{"formula": "MnCo7", "sg": "Fm-3m", "xc": "MGGAC", "density of states within about 0.2 eV of the Fermi level [states/eV per atom]": 0.549, "spin polarisation near the Fermi level [%]": -51.25, "largest spin moment on one atom [μB]": 3.352}
{"formula": "trigonal SnPt2S3Se3", "sg": "P3m1", "xc": "r²SCAN+D3(BJ)", "hole mass (harmonic mean over directions) [m_e]": 1.105}
{"formula": "Sc2FeGa4Sn2", "sg": "I4/mmm", "case": "-0.75% biaxial strain in the (001) plane", "xc": "r2SCAN", "theoretical band gap [eV]": 0.00}
{"formula": "tetragonal SmCoSi (samarium cobalt silicide)", "sg": "P4/nmm", "xc": "PBEsol+SOC", "net moment [μB/atom]": 1.99}
{"formula": "trigonal IrAgCoCu intermetallic", "sg": "P3m1", "xc": "r2SCAN", "net moment [μB/atom]": 0.66}
{"formula": "monoclinic In2Hf2O7 (indium hafnium oxide)", "sg": "C2/m", "case": "on the lattice of Ga2Hf2O7", "xc": "GW (G₀W₀@HSE06)", "theoretical band gap [eV]": 3.53}
{"formula": "tetragonal MgSn5O6 (magnesium tin oxide)", "sg": "P4mm", "case": "-2% biaxial strain in the (001) plane", "xc": "MACE-MPA-0+D3(BJ) (machine-learned potential)", "volume [Å³/atom]": 17.6}
{"formula": "orthorhombic MgZnLa2Al2 intermetallic", "sg": "Immm", "xc": "SOGGA", "volume [Å³/atom]": 23.8}
{"formula": "tetragonal MnRh2In intermetallic", "sg": "P4/mmm", "case": "-1% biaxial strain in the (001) plane", "xc": "r2SCAN", "density of states within about 0.2 eV of the Fermi level [states/eV per atom]": 0.411, "mean Fermi velocity [10⁵ m/s]": 4.247, "spin polarisation near the Fermi level [%]": 44.30, "largest spin moment on one atom [μB]": 4.014, "energy relative to the unstrained cell [meV/atom]": 2.315, "mean in-plane stress, positive in tension [GPa]": -2.416}
{"formula": "trigonal Ca2CN2H2", "sg": "P-3m1", "xc": "rev-vdW-DF2", "mean electron mass [m_e]": 0.84}
{"formula": "tetragonal LiAgScAlS4", "sg": "I-4", "xc": "PBEsol", "mean electron mass [m_e]": 0.84}
{"formula": "ScTa6Nb2", "sg": "P-3m1", "xc": "SCAN+rVV10", "volume [Å³/atom]": 18.0}